Calculated properties

When hexagonal ZrNi3 (10-10)/GaSe (0001) [P6_3/mmc] is calculated with r2SCAN+rVV10, the minimum interfacial distance is 2.34 Å and the interfacial dipole is -0.39 eV. When α-Co2Si (100)/orthorhombic Ca3SiO (110) is calculated with r2SCAN+rVV10, the minimum interfacial distance is 2.38 Å and the interfacial dipole is 1.66 eV.